Computed values

Task: estimate the DFT-r2SCAN result for the (22-1) surface of NbPd7 (C2/m).
Answer: surface formation energy 1.59 J/m2

Q: What does DFT-PBEsol give for ScV2Al4 (I4/mmm) (wavelength: 633, thickness: 10)?
A: The CIELAB b* is 12, the chroma is 13, the α_sol (flat surface) is 46 %, the daylight transmittance at a film thickness of 10 nm is 26 %, the width of the photon-energy range with indefinite permittivity is 0.00 eV and the polarization-dependent reflectance difference (633 nm) is 4 points.

Task: estimate the DFT-r2SCAN result for yavapaiite-type BaGe(PO4)2(1 1 -2) surface.
Answer: IP 7.56 eV

Q: What does DFT-r2SCAN give for CuPdF4 (P2_1/c) (remark: the magnetic order is undecided)?
A: The magnetic moment per atom is 0.17 Bohr magnetons per atom.

Q: What does DFT-HSE06 give for NaGaGe2O6 clinopyroxene?
A: The computed smallest direct band-gap energy E_g,dir is 5.05 eV and the computed band-gap energy (incl. SOC) is 4.80 eV.

Task: estimate the r2SCAN+rVV10 result for BaZn2O3 (Cmc2_1).
Answer: mass density 5.95 g/cm³, formation energy ΔE_cp relative to the most competing phases 11 meV per atom and cohesive energy per atom 4.45 eV/atom

Task: estimate the DFT-r2SCAN result for zinc-blende InP(3 1 1) surface (remark: may be polar).
Answer: surface formation energy 0.90 J/m2
Experimentally, InP (F-43m) has a surface energy of 0.86 J/m² (single crystal, (110) face, indentation bend fracture).

Task: estimate the DFT-r2SCAN result for Sc4SiN3 (P6_3/mmc).
Answer: spin polarization of the current (negative for minority spin) 0.00 %, ħω_p (minimum over directions) 1.56 eV, largest principal value of the plasma frequency tensor 3.95 eV, resistivity–MFP product 28.5 10⁻¹⁶ Ω m², resistivity × electron MFP, best axis 20.8 10⁻¹⁶ Ω m² and resistivity–mean free path product along the least favorable axis 109.1 10⁻¹⁶ Ω m²

Q: What does DFT-r2SCAN give for the (30-31) surface of BaRh3Ga2 (P6/mmm)?
A: The work function is 3.53 eV.

Q: What does r2SCAN+rVV10 give for Sr3V2O8 (R-3) (no spin)?
A: The mass density is 4.53 g/cm³ and the cohesive energy per atom is 6.14 eV/atom.

Task: estimate the strained cells' stresses (r2SCAN) result for Al2SiTe (I-42d).
Answer: longitudinal modulus used as AMSET input 102 GPa

Q: What does r2SCAN+U give for MgNb4VO12 (P1)?
A: The shear modulus μ is 61 GPa and the Young modulus is 153 GPa.